Compound	Space group	Case	Method	Result
BeZnTe2	Pmn21	+2.4% uniaxial strain along [001], other dimensions held	vdW-DF2	elastic strain energy 3.165 meV atom⁻¹; tension-positive uniaxial stress 1.548 GPa
tetragonal TaRu5Si4	P4/mmm, #123	(110) biaxial strain, ε = -0.75%	SevenNet-0 (machine-learned potential)	elastic strain energy 1.332 meV atom⁻¹; direction-averaged in-plane stress σip (positive for tension) -2.181 GPa